Relaxed structures from a DFT study of the reaction O-H* + B(OiPr)3 → O-B(OiPr)2* + iPrOH (first ligand exchange) on hydroxylated α-Al2O3(0001), with 15.3 bridging OH per nm²

They can include metastable forms, forms that only their symmetry keeps from distorting, and reference structures, such as a clean host or a free molecule. Many lattices were held, and may come from another functional. Learned potentials proposed many of the starting structures, and made any amorphous part.

A slab (49 Al, 1 B, 9 C, 42 H and 87 O atoms), relaxed in r2SCAN+rVV10 with the first 35 atoms held:
188
Lattice="12.5758 0 0 -6.2879 10.891 0 0 0 25" pbc="T T F"
Al 0.001 0 6
Al 8.085 1.556 6
Al 3.594 3.112 6
Al -0.897 4.668 6
Al 7.187 6.224 6
Al 2.696 7.78 6
Al -1.796 9.335 6
O 11.002 0.59 6.137
O 1.299 1.069 6.137
O 3.871 1.453 6.137
O 6.511 2.146 6.137
O 9.383 2.625 6.137
O -0.621 3.009 6.137
O 2.019 3.702 6.137
O 4.892 4.181 6.137
O 7.464 4.565 6.137
O -2.472 5.258 6.137
O 0.401 5.737 6.137
O 2.972 6.121 6.137
O 5.612 6.814 6.137
O -4.091 7.293 6.137
O -1.519 7.677 6.137
O 1.121 8.369 6.137
O 3.994 8.848 6.137
O 6.565 9.233 6.137
O -3.37 9.925 6.137
O -0.498 10.404 6.137
O 2.074 10.789 6.137
Al 5.391 1.038 7.002
Al 0.899 2.594 7.002
Al 8.984 4.149 7.002
Al 4.492 5.705 7.002
Al 0.001 7.261 7.002
Al -4.491 8.817 7.002
Al 3.594 10.373 7.002
Al 2.696 0.519 7.279
Al 10.78 2.075 7.278
Al 6.288 3.631 7.279
Al 1.798 5.187 7.278
Al -2.694 6.743 7.278
Al 5.39 8.299 7.278
Al 0.899 9.854 7.278
O 4.276 0.065 8.281
O 6.787 0.558 8.278
O 9.599 0.932 8.277
O -0.215 1.623 8.279
O 2.297 2.115 8.277
O 5.107 2.487 8.277
O 7.869 3.178 8.279
O 10.381 3.67 8.275
O 0.617 4.043 8.276
O 3.378 4.734 8.279
O 5.889 5.227 8.277
O 8.699 5.6 8.277
O -1.113 6.289 8.276
O 1.398 6.781 8.273
O 4.209 7.155 8.277
O 6.969 7.846 8.28
O -3.096 8.339 8.274
O -0.283 8.711 8.275
O 2.481 9.403 8.275
O 4.992 9.895 8.276
O -4.774 10.268 8.278
Al 0.002 -0.001 9.15
Al -0.896 4.667 9.145
Al 7.187 6.223 9.149
Al 2.696 7.779 9.144
Al 8.086 1.554 9.152
Al 3.596 3.11 9.15
Al -1.797 9.331 9.151
Al 5.388 1.035 9.609
Al 0.899 2.595 9.607
Al 8.979 4.149 9.605
Al 4.487 5.705 9.607
Al -0.002 7.264 9.605
Al -4.494 8.819 9.607
Al 3.592 10.374 9.605
O -1.532 7.895 10.445
O 1.314 8.26 10.449
O 8.362 0.123 10.459
O 11.188 0.478 10.464
O 1.113 0.965 10.464
O 3.87 1.678 10.461
O 6.695 2.034 10.465
O 9.193 2.518 10.46
O -0.622 3.233 10.456
O 2.201 3.59 10.469
O 4.705 4.075 10.461
O 7.464 4.79 10.461
O -2.29 5.144 10.46
O 0.214 5.633 10.462
O 2.971 6.344 10.461
O 5.794 6.702 10.468
O 8.296 7.188 10.462
O 3.811 8.746 10.458
O 6.564 9.459 10.462
O -3.187 9.81 10.469
O -0.687 10.292 10.465
Al 2.699 0.516 11.386
Al 10.778 2.072 11.376
Al 6.29 3.628 11.382
Al 1.793 5.186 11.397
Al -2.694 6.74 11.376
Al 5.391 8.3 11.385
Al 0.903 9.855 11.382
Al 12.556 0.025 11.717
Al 8.063 1.575 11.723
Al 3.571 3.133 11.716
Al -0.918 4.677 11.706
Al 7.164 6.246 11.713
Al 2.675 7.802 11.701
Al -1.815 9.349 11.722
O -0.261 8.883 12.518
O 6.929 0.448 12.589
H 4.834 0.59 12.639
O 9.608 1.097 12.562
O -0.424 1.548 12.622
O 2.452 1.999 12.611
H 0.327 2.17 12.644
O 5.113 2.661 12.567
O 7.663 3.099 12.627
O 10.517 3.555 12.584
H 8.421 3.712 12.645
O 0.613 4.227 12.582
O 3.175 4.658 12.617
O 6.046 5.11 12.604
H 3.927 5.275 12.619
O 8.704 5.778 12.576
O -1.317 6.207 12.606
O 1.555 6.679 12.61
H -0.545 6.798 12.599
O 4.209 7.34 12.571
O 6.766 7.767 12.624
O -2.927 8.216 12.619
H 7.518 8.386 12.643
O 2.274 9.321 12.619
O 5.149 9.781 12.612
H 3.023 9.943 12.644
O -4.768 10.439 12.569
O -2.218 10.875 12.623
H 7.252 0.135 13.438
H 2.864 1.71 13.43
H -1.681 3.265 13.418
H 6.46 4.817 13.421
H 1.998 6.425 13.429
H -2.508 7.933 13.438
H 0.012 8.674 13.41
H 5.565 9.486 13.427
H 9.787 1.349 13.468
H 5.277 2.938 13.469
H 0.721 4.526 13.492
H 8.825 6.122 13.463
H 4.303 7.678 13.464
H -4.609 10.719 13.471
H 4.613 5.901 14.578
H -1.627 5.305 14.716
H -0.845 9.993 14.723
H -0.63 2.959 14.984
H 1.511 9.128 15.124
H 2.659 4.557 15.252
O 0.266 5.274 15.512
B 0.848 6.509 15.546
O 0.113 7.662 15.543
C -1.14 4.97 15.64
C 4.443 5.683 15.633
O 2.222 6.558 15.572
H 10.317 3.124 15.692
C -0.387 9.986 15.715
C -1.219 3.457 15.762
H 6.306 0.094 15.905
H 5.059 4.82 15.902
C 2.988 5.372 15.907
C 0.711 8.947 15.856
H 4.77 6.536 16.236
H -1.173 9.794 16.452
H -0.819 3.133 16.729
H -1.757 6.735 16.74
C -1.759 5.651 16.846
H -2.792 5.312 16.964
C 1.28 8.946 17.263
C 2.758 5.007 17.362
H 2.084 8.218 17.365
H 1.678 9.935 17.504
H 3.331 4.112 17.62
H 1.703 4.803 17.557
H -1.21 5.383 17.756
H 3.088 5.822 18.014
H 0.49 8.712 17.983

A slab (49 Al, 1 B, 9 C, 42 H and 87 O atoms), relaxed in r2SCAN+rVV10 with the first 35 atoms held:
188
Lattice="12.5758 0 0 -6.2879 10.891 0 0 0 25" pbc="T T F"
Al 0.001 0 6
Al 8.085 1.556 6
Al 3.594 3.112 6
Al -0.897 4.668 6
Al 7.187 6.224 6
Al 2.696 7.78 6
Al -1.796 9.335 6
O 11.002 0.59 6.137
O 1.299 1.069 6.137
O 3.871 1.453 6.137
O 6.511 2.146 6.137
O 9.383 2.625 6.137
O -0.621 3.009 6.137
O 2.019 3.702 6.137
O 4.892 4.181 6.137
O 7.464 4.565 6.137
O -2.472 5.258 6.137
O 0.401 5.737 6.137
O 2.972 6.121 6.137
O 5.612 6.814 6.137
O -4.091 7.293 6.137
O -1.519 7.677 6.137
O 1.121 8.369 6.137
O 3.994 8.848 6.137
O 6.565 9.233 6.137
O -3.37 9.925 6.137
O -0.498 10.404 6.137
O 2.074 10.789 6.137
Al 5.391 1.038 7.002
Al 0.899 2.594 7.002
Al 8.984 4.149 7.002
Al 4.492 5.705 7.002
Al 0.001 7.261 7.002
Al -4.491 8.817 7.002
Al 3.594 10.373 7.002
Al 2.695 0.518 7.28
Al 10.78 2.074 7.279
Al 6.291 3.63 7.278
Al 1.798 5.187 7.277
Al -2.695 6.743 7.276
Al 5.391 8.299 7.28
Al 0.9 9.856 7.277
O 4.277 0.068 8.277
O 6.789 0.558 8.275
O 9.599 0.93 8.277
O -0.215 1.623 8.277
O 2.296 2.121 8.282
O 5.111 2.491 8.28
O 7.87 3.176 8.279
O 10.379 3.669 8.274
O 0.618 4.045 8.28
O 3.382 4.732 8.279
O 5.888 5.222 8.281
O 8.698 5.597 8.277
O -1.12 6.292 8.269
O 1.4 6.782 8.276
O 4.207 7.152 8.279
O 6.971 7.845 8.276
O -3.094 8.339 8.275
O -0.284 8.712 8.276
O 2.48 9.401 8.277
O 4.992 9.893 8.277
O -4.773 10.267 8.275
Al 0.005 0 9.149
Al 3.601 3.111 9.146
Al -0.907 4.667 9.141
Al 2.697 7.781 9.149
Al 8.088 1.551 9.152
Al 7.189 6.222 9.15
Al -1.8 9.338 9.151
Al 5.393 1.034 9.609
Al 0.902 2.594 9.612
Al 8.975 4.145 9.61
Al 4.498 5.7 9.608
Al -0.012 7.278 9.592
Al -4.492 8.815 9.608
Al 3.595 10.369 9.608
O 3.862 1.672 10.445
O 0.181 5.64 10.423
O 8.366 0.115 10.461
O 11.188 0.473 10.464
O 1.112 0.959 10.453
O 6.704 2.028 10.46
O 9.202 2.515 10.463
O -0.619 3.233 10.456
O 2.226 3.627 10.476
O 4.691 4.079 10.496
O 7.456 4.783 10.464
O -2.293 5.137 10.466
O 2.978 6.317 10.471
O 5.801 6.702 10.454
O 8.302 7.179 10.457
O -1.522 7.9 10.457
O 1.313 8.249 10.456
O 3.808 8.731 10.46
O 6.566 9.456 10.458
O -3.186 9.809 10.465
O -0.68 10.294 10.461
Al 1.724 5.215 11.299
Al 2.693 0.508 11.403
Al 10.786 2.068 11.385
Al 6.301 3.616 11.407
Al -2.692 6.735 11.383
Al 5.397 8.293 11.38
Al 0.908 9.843 11.385
Al 12.557 0.015 11.717
Al 8.071 1.569 11.72
Al 3.588 3.086 11.71
Al -0.92 4.676 11.718
Al 7.17 6.231 11.715
Al 2.684 7.781 11.726
Al -1.813 9.351 11.718
O 2.413 1.999 12.528
O 5.136 2.612 12.528
O 0.661 4.233 12.513
O 1.572 6.623 12.542
O 6.953 0.428 12.608
H 4.801 0.614 12.643
O 9.614 1.096 12.567
O -0.41 1.542 12.617
H 0.357 2.145 12.611
O 7.665 3.086 12.627
O -2.023 3.545 12.619
O 6.014 5.114 12.566
O 8.71 5.759 12.561
O -1.311 6.204 12.618
H -0.56 6.826 12.625
O 4.228 7.318 12.565
O 6.78 7.766 12.597
O -2.937 8.212 12.602
H 7.535 8.381 12.63
O -0.271 8.867 12.564
O 2.276 9.302 12.626
O 5.145 9.772 12.604
O -4.772 10.428 12.574
O -2.22 10.865 12.62
H 8.403 3.718 12.669
H 3.032 9.916 12.653
H 4.098 5.174 12.762
O 3.334 4.562 12.91
H 7.355 0.149 13.435
H -1.598 3.247 13.43
H 0.882 4.523 13.41
H -2.541 7.919 13.428
H 5.547 9.489 13.431
H 9.769 1.375 13.47
H 2.61 2.016 13.482
H 5.275 2.772 13.464
H 6.128 4.926 13.503
H 8.86 6 13.475
H 1.737 6.34 13.459
H 4.337 7.608 13.472
H -0.113 9.153 13.465
H -4.593 10.742 13.463
B 3.208 4.437 14.504
H 6.072 7.003 14.54
O 3.084 3.026 14.814
O 1.982 5.196 14.772
H -0.699 4.684 14.94
H 4.989 1.137 14.971
H 0.263 3.193 15.144
O 4.419 4.974 15.068
H 5.71 2.693 15.475
H 3.721 6.875 15.477
C -0.034 4.134 15.616
C 5.877 6.787 15.592
H 2.589 0.595 15.666
H 0.212 6.876 15.703
C 5.019 1.895 15.761
C 4.504 6.177 15.82
C 1.188 4.983 15.944
H 6.646 6.09 15.947
C 3.624 2.451 16.003
H 5.984 7.716 16.161
C 2.665 1.359 16.448
H -0.594 3.905 16.528
C 0.778 6.345 16.477
H 1.668 1.766 16.633
H 5.409 1.426 16.67
H 1.79 4.451 16.692
H 1.65 6.947 16.739
H 3.686 3.224 16.781
C 4.306 5.906 17.307
H 3.02 0.872 17.36
H 0.142 6.245 17.361
H 3.327 5.474 17.52
H 5.072 5.205 17.653
H 4.401 6.831 17.883

A slab (49 Al, 1 B, 9 C, 42 H and 87 O atoms), relaxed in r2SCAN+rVV10 with the first 35 atoms held:
188
Lattice="12.5758 0 0 -6.2879 10.891 0 0 0 25" pbc="T T F"
Al 0.001 0 6
Al 8.085 1.556 6
Al 3.594 3.112 6
Al -0.897 4.668 6
Al 7.187 6.224 6
Al 2.696 7.78 6
Al -1.796 9.335 6
O 11.002 0.59 6.137
O 1.299 1.069 6.137
O 3.871 1.453 6.137
O 6.511 2.146 6.137
O 9.383 2.625 6.137
O -0.621 3.009 6.137
O 2.019 3.702 6.137
O 4.892 4.181 6.137
O 7.464 4.565 6.137
O -2.472 5.258 6.137
O 0.401 5.737 6.137
O 2.972 6.121 6.137
O 5.612 6.814 6.137
O -4.091 7.293 6.137
O -1.519 7.677 6.137
O 1.121 8.369 6.137
O 3.994 8.848 6.137
O 6.565 9.233 6.137
O -3.37 9.925 6.137
O -0.498 10.404 6.137
O 2.074 10.788 6.137
Al 5.39 1.038 7.002
Al 0.899 2.594 7.002
Al 8.984 4.149 7.002
Al 4.492 5.705 7.002
Al 0.001 7.261 7.002
Al -4.49 8.817 7.002
Al 3.594 10.373 7.002
Al 2.696 0.519 7.278
Al 10.78 2.075 7.279
Al 6.289 3.631 7.278
Al 1.797 5.188 7.279
Al -2.694 6.743 7.278
Al 5.39 8.298 7.279
Al 0.899 9.854 7.279
O 4.276 0.067 8.278
O 6.788 0.56 8.278
O 9.599 0.932 8.278
O -0.216 1.623 8.279
O 2.296 2.115 8.276
O 5.108 2.488 8.276
O 7.869 3.178 8.28
O 10.381 3.67 8.277
O 0.615 4.043 8.277
O 3.377 4.734 8.277
O 5.889 5.226 8.274
O 8.7 5.599 8.276
O -1.114 6.291 8.278
O 1.397 6.783 8.276
O 4.209 7.156 8.277
O 6.971 7.846 8.277
O -3.093 8.339 8.275
O -0.282 8.712 8.277
O 2.48 9.402 8.281
O 4.99 9.894 8.278
O -4.774 10.267 8.277
Al 3.595 3.111 9.146
Al -0.897 4.668 9.149
Al 7.186 6.222 9.145
Al -1.794 9.334 9.147
Al 0.001 -0.001 9.15
Al 8.088 1.555 9.152
Al 2.696 7.777 9.155
Al 5.39 1.039 9.606
Al 0.895 2.594 9.606
Al 8.98 4.15 9.607
Al 4.488 5.708 9.606
Al 0 7.263 9.606
Al -4.495 8.818 9.605
Al 3.591 10.371 9.61
O 8.361 0.123 10.463
O 11.185 0.479 10.467
O 1.109 0.962 10.458
O 3.871 1.679 10.456
O 6.692 2.034 10.47
O 9.196 2.52 10.465
O -0.621 3.233 10.465
O 2.2 3.591 10.464
O 4.705 4.077 10.46
O 7.462 4.788 10.46
O -2.288 5.144 10.463
O 0.211 5.63 10.459
O 2.968 6.343 10.454
O 5.801 6.701 10.457
O 8.302 7.186 10.456
O -1.52 7.902 10.458
O 1.307 8.256 10.467
O 3.805 8.739 10.468
O 6.562 9.458 10.458
O -3.186 9.813 10.46
O -0.684 10.3 10.46
Al 2.694 0.518 11.371
Al 10.78 2.073 11.387
Al 6.287 3.63 11.388
Al 1.797 5.187 11.384
Al -2.693 6.742 11.378
Al 5.389 8.297 11.386
Al 0.902 9.851 11.383
Al 12.554 0.018 11.72
Al 8.061 1.577 11.721
Al 3.569 3.131 11.709
Al -0.919 4.687 11.714
Al 7.17 6.244 11.705
Al 2.678 7.792 11.73
Al -1.819 9.359 11.713
O 6.939 0.441 12.608
H 4.823 0.605 12.644
O 9.602 1.105 12.569
O -0.421 1.541 12.629
O 2.439 1.995 12.584
O 5.103 2.673 12.583
O 7.661 3.102 12.626
O -2.039 3.556 12.611
H 8.418 3.715 12.642
O 0.616 4.229 12.589
O 3.175 4.653 12.615
O 6.047 5.119 12.61
H 3.928 5.27 12.616
O 8.708 5.772 12.562
O -1.317 6.217 12.613
O 1.553 6.659 12.597
H -0.564 6.835 12.597
O 4.227 7.32 12.553
O 6.773 7.774 12.6
O -2.94 8.224 12.604
H 7.523 8.397 12.621
O -0.279 8.884 12.56
O 2.27 9.318 12.63
O 5.135 9.781 12.597
O -4.764 10.433 12.558
O -2.22 10.881 12.619
H 0.335 2.155 12.652
H 3.033 9.925 12.651
H 7.343 0.154 13.431
H 2.841 1.691 13.402
H -1.618 3.269 13.428
H 6.464 4.819 13.423
H 1.901 6.358 13.447
H -2.534 7.934 13.426
H 5.483 9.482 13.442
H 9.763 1.384 13.471
H 5.211 3.015 13.474
H 0.743 4.595 13.469
H 8.87 6.038 13.468
H 4.439 7.364 13.489
H -0.123 9.161 13.464
H -4.588 10.695 13.462
H 0.092 7.225 14.6
H 6.859 7.018 14.673
H 2.017 3.278 14.77
H 3.943 1.647 14.983
H 2.44 8.011 15.031
O 2.205 5.984 15.428
H 6.016 4.801 15.537
B 3.457 5.44 15.591
O 4.554 6.262 15.637
C 0.418 7.541 15.591
H 2.438 0.992 15.669
C 2.55 3.149 15.721
C 6.882 6.766 15.736
H 0.145 8.591 15.74
C 3.194 1.776 15.77
O 3.631 4.098 15.753
C 1.915 7.371 15.754
H 7.874 6.385 16
C 5.826 5.738 16.079
H -0.112 6.945 16.341
H 6.711 7.683 16.311
H 3.702 1.636 16.729
H 0.817 2.581 16.859
C 1.599 3.345 16.889
H 1.126 4.327 16.854
C 2.352 7.705 17.169
H 3.432 7.629 17.287
H 2.048 8.726 17.413
C 5.779 5.446 17.569
H 2.14 3.245 17.835
H 5.004 4.714 17.804
H 6.741 5.048 17.903
H 1.866 7.028 17.88
H 5.581 6.368 18.124

A slab (49 Al, 1 B, 6 C, 34 H and 86 O atoms), relaxed in r2SCAN+rVV10 with the first 35 atoms held:
176
Lattice="12.5758 0 0 -6.2879 10.891 0 0 0 25" pbc="T T F"
Al 0.001 0 6
Al 8.085 1.556 6
Al 3.594 3.112 6
Al -0.897 4.668 6
Al 7.187 6.224 6
Al 2.696 7.78 6
Al -1.796 9.335 6
O 11.002 0.59 6.137
O 1.299 1.069 6.137
O 3.871 1.453 6.137
O 6.511 2.146 6.137
O 9.383 2.625 6.137
O -0.621 3.009 6.137
O 2.019 3.702 6.137
O 4.892 4.181 6.137
O 7.464 4.565 6.137
O -2.472 5.258 6.137
O 0.401 5.737 6.137
O 2.972 6.121 6.137
O 5.612 6.814 6.137
O -4.091 7.293 6.137
O -1.519 7.677 6.137
O 1.121 8.369 6.137
O 3.994 8.848 6.137
O 6.565 9.233 6.137
O -3.37 9.925 6.137
O -0.498 10.404 6.137
O 2.074 10.789 6.137
Al 5.391 1.038 7.002
Al 0.899 2.594 7.002
Al 8.984 4.149 7.002
Al 4.492 5.705 7.002
Al 0.001 7.261 7.002
Al -4.491 8.817 7.002
Al 3.594 10.373 7.002
Al 2.696 0.518 7.279
Al 10.78 2.074 7.28
Al 6.29 3.631 7.276
Al 1.798 5.187 7.277
Al -2.694 6.743 7.277
Al 5.39 8.299 7.279
Al 0.9 9.854 7.277
O 4.278 0.066 8.277
O 6.789 0.559 8.276
O 9.6 0.932 8.277
O -0.214 1.622 8.28
O 2.295 2.119 8.282
O 5.11 2.489 8.275
O 7.869 3.178 8.278
O 10.381 3.671 8.275
O 0.619 4.042 8.281
O 3.376 4.73 8.276
O 5.887 5.225 8.277
O 8.698 5.599 8.275
O -1.116 6.29 8.274
O 1.399 6.781 8.275
O 4.206 7.151 8.278
O 6.971 7.846 8.277
O -3.092 8.34 8.275
O -0.282 8.711 8.274
O 2.481 9.402 8.275
O 4.992 9.894 8.276
O -4.773 10.269 8.278
Al 3.601 3.111 9.14
Al -0.899 4.667 9.145
Al 7.186 6.223 9.147
Al -1.793 9.333 9.147
Al 8.089 1.553 9.151
Al 2.695 7.78 9.153
Al -6.287 10.89 9.155
Al 5.395 1.035 9.605
Al 0.896 2.595 9.612
Al 8.976 4.149 9.606
Al 4.489 5.706 9.606
Al 0.002 7.264 9.602
Al -4.494 8.819 9.606
Al 3.592 10.369 9.609
O 3.864 1.672 10.444
O 0.198 5.625 10.446
O 8.364 0.122 10.46
O 11.188 0.476 10.467
O 1.111 0.966 10.466
O 6.697 2.035 10.462
O 9.196 2.52 10.461
O -0.624 3.231 10.463
O 2.205 3.599 10.498
O 4.692 4.078 10.466
O 7.459 4.791 10.461
O -2.293 5.145 10.46
O 2.968 6.314 10.463
O 5.801 6.703 10.46
O 8.307 7.187 10.453
O -1.515 7.902 10.457
O 1.314 8.254 10.452
O 3.806 8.735 10.455
O 6.566 9.46 10.46
O -3.181 9.812 10.463
O -0.678 10.298 10.462
Al 2.693 0.51 11.375
Al 10.778 2.068 11.384
Al 6.287 3.634 11.391
Al 1.761 5.192 11.374
Al -2.688 6.746 11.376
Al 5.392 8.301 11.398
Al 0.917 9.841 11.381
Al 12.551 0.012 11.731
Al 8.058 1.582 11.72
Al 3.591 3.104 11.694
Al -0.938 4.683 11.71
Al 7.185 6.252 11.709
Al 2.703 7.774 11.723
Al -1.808 9.358 11.713
O 5.129 2.643 12.532
O 1.533 6.658 12.536
O 6.954 0.431 12.613
H 4.832 0.609 12.634
O 9.6 1.105 12.566
O -0.424 1.539 12.631
O 2.463 1.983 12.605
O 7.656 3.109 12.622
O -2.05 3.55 12.607
H 8.41 3.725 12.649
O 0.595 4.231 12.587
O 6.016 5.149 12.58
O 8.717 5.768 12.559
O -1.317 6.214 12.616
H 4.522 6.435 12.622
H -0.557 6.825 12.617
O 4.239 7.363 12.598
O 6.789 7.772 12.606
O -2.931 8.225 12.604
H 7.538 8.394 12.628
O -0.271 8.88 12.569
O 2.283 9.299 12.62
O 5.123 9.775 12.588
O -4.763 10.432 12.56
O -2.209 10.88 12.623
H 0.329 2.156 12.654
O 3.169 4.58 12.733
H 3.051 9.899 12.651
H 7.385 0.141 13.422
H 2.894 1.654 13.4
H 5.181 2.973 13.438
H -1.631 3.261 13.423
H 1.764 6.414 13.443
H -2.516 7.926 13.418
H 5.404 9.406 13.43
H 9.766 1.379 13.469
H 0.692 4.598 13.471
H 6.293 4.885 13.462
H 8.869 6.05 13.462
H -0.127 9.193 13.463
H -4.603 10.681 13.471
B 3.26 4.645 14.069
O 4.268 3.948 14.722
O 2.316 5.394 14.764
H 4.027 7.421 15.034
H 1.564 7.944 15.076
H 3.627 1.399 15.354
H 2.235 2.482 15.624
H 5.979 2.261 15.699
H 0.424 6.78 15.789
C 2.504 6.211 15.944
C 1.401 7.255 15.911
C 3.22 2.186 15.999
C 4.17 3.372 16.032
H 4.678 6.114 16.036
C 3.877 6.854 15.959
C 5.576 2.97 16.43
H 6.235 3.841 16.459
H 3.791 4.125 16.734
H 2.363 5.565 16.822
H 3.955 7.533 16.813
H 1.399 7.828 16.842
H 3.093 1.768 17.001
H 5.579 2.496 17.415

A slab (49 Al, 1 B, 6 C, 34 H and 86 O atoms), relaxed in r2SCAN+rVV10 with the first 35 atoms held:
176
Lattice="12.5758 0 0 -6.2879 10.891 0 0 0 25" pbc="T T F"
Al 0.001 0 6
Al 8.085 1.556 6
Al 3.594 3.112 6
Al -0.897 4.668 6
Al 7.187 6.224 6
Al 2.696 7.78 6
Al -1.796 9.335 6
O 11.002 0.59 6.137
O 1.299 1.069 6.137
O 3.871 1.453 6.137
O 6.511 2.146 6.137
O 9.383 2.625 6.137
O -0.621 3.009 6.137
O 2.019 3.702 6.137
O 4.892 4.181 6.137
O 7.464 4.565 6.137
O -2.472 5.258 6.137
O 0.401 5.737 6.137
O 2.972 6.121 6.137
O 5.612 6.814 6.137
O -4.091 7.293 6.137
O -1.519 7.677 6.137
O 1.121 8.369 6.137
O 3.994 8.848 6.137
O 6.565 9.233 6.137
O -3.37 9.925 6.137
O -0.498 10.404 6.137
O 2.074 10.789 6.137
Al 5.391 1.038 7.002
Al 0.899 2.594 7.002
Al 8.984 4.149 7.002
Al 4.492 5.705 7.002
Al 0.001 7.261 7.002
Al -4.491 8.817 7.002
Al 3.594 10.373 7.002
Al 2.696 0.518 7.28
Al 10.78 2.074 7.28
Al 6.29 3.631 7.277
Al 1.797 5.187 7.278
Al -2.694 6.743 7.277
Al 5.389 8.299 7.28
Al 0.9 9.854 7.277
O 4.277 0.066 8.277
O 6.788 0.559 8.275
O 9.6 0.932 8.277
O -0.214 1.623 8.281
O 2.295 2.119 8.283
O 5.11 2.489 8.276
O 7.87 3.178 8.278
O 10.381 3.67 8.275
O 0.619 4.042 8.282
O 3.376 4.729 8.277
O 5.887 5.224 8.278
O 8.698 5.599 8.276
O -1.116 6.29 8.275
O 1.399 6.78 8.274
O 4.207 7.151 8.278
O 6.97 7.846 8.278
O -3.093 8.339 8.275
O -0.283 8.711 8.274
O 2.48 9.402 8.274
O 4.992 9.895 8.276
O -4.773 10.269 8.279
Al 3.6 3.111 9.141
Al -0.899 4.667 9.144
Al 7.185 6.223 9.148
Al -1.794 9.333 9.147
Al 0.001 -0.001 9.155
Al 8.088 1.553 9.151
Al 2.695 7.781 9.15
Al 5.394 1.036 9.605
Al 0.896 2.595 9.613
Al 8.976 4.149 9.606
Al 4.488 5.706 9.607
Al 0.001 7.264 9.602
Al -4.495 8.819 9.606
Al 3.593 10.37 9.608
O 3.862 1.672 10.443
O 0.199 5.625 10.447
O 1.314 8.256 10.448
O 8.364 0.123 10.458
O 11.188 0.477 10.466
O 1.112 0.966 10.468
O 6.698 2.035 10.46
O 9.196 2.52 10.461
O -0.623 3.231 10.465
O 2.202 3.599 10.501
O 4.691 4.079 10.469
O 7.459 4.791 10.462
O -2.294 5.145 10.46
O 2.967 6.316 10.461
O 5.8 6.701 10.463
O 8.306 7.186 10.454
O -1.515 7.902 10.457
O 3.806 8.737 10.452
O 6.565 9.46 10.459
O -3.181 9.81 10.463
O -0.679 10.298 10.461
Al 2.694 0.507 11.377
Al 10.778 2.067 11.384
Al 6.287 3.633 11.391
Al 1.763 5.195 11.379
Al -2.689 6.745 11.378
Al 5.39 8.301 11.397
Al 0.916 9.843 11.379
Al 12.552 0.013 11.731
Al 8.058 1.581 11.719
Al 3.588 3.103 11.696
Al -0.938 4.682 11.707
Al 7.183 6.252 11.71
Al 2.699 7.777 11.718
Al -1.807 9.355 11.713
O 5.133 2.64 12.523
O 1.532 6.663 12.537
O 6.951 0.433 12.609
H 4.835 0.603 12.63
O 9.6 1.104 12.564
O -0.425 1.539 12.632
O 2.468 1.978 12.613
O 7.658 3.109 12.622
O 10.523 3.55 12.604
H 8.415 3.721 12.645
O 0.592 4.236 12.598
O 6.02 5.145 12.593
O 8.714 5.769 12.562
O -1.317 6.211 12.616
H 4.507 6.435 12.623
H -0.556 6.821 12.616
O 4.236 7.366 12.592
O 6.787 7.773 12.607
O -2.928 8.222 12.606
H 7.535 8.395 12.628
O -0.268 8.878 12.565
O 2.284 9.303 12.616
O 5.122 9.777 12.587
H 3.052 9.903 12.645
O -4.763 10.429 12.56
O -2.207 10.877 12.622
H 0.327 2.155 12.664
O 3.166 4.579 12.728
H 7.374 0.144 13.423
H 2.921 1.662 13.401
H 5.185 2.916 13.445
H -1.64 3.262 13.422
H 1.795 6.441 13.444
H -2.511 7.924 13.42
H 5.403 9.411 13.43
H 9.77 1.369 13.469
H 0.661 4.637 13.469
H 6.345 4.866 13.454
H 8.865 6.051 13.464
H -0.112 9.172 13.464
H -4.601 10.679 13.47
B 3.241 4.626 14.067
O 4.093 3.759 14.731
O 2.426 5.523 14.746
H 4.342 7.366 14.946
H 1.925 8.1 15.089
H 4.889 1.414 15.57
H 2.38 1.88 15.635
H 4.905 5.97 15.88
C 2.754 6.297 15.921
C 4.187 6.794 15.866
H 0.735 7.064 15.913
C 1.76 7.443 15.951
H 6.028 2.679 16.061
C 3.957 3.286 16.079
H 1.795 3.467 16.159
C 5.045 2.247 16.264
C 2.57 2.715 16.317
H 4.388 7.434 16.73
H 4.133 4.122 16.77
H 2.6 5.655 16.801
H 1.884 8.027 16.867
H 5.038 1.856 17.285
H 2.487 2.342 17.341
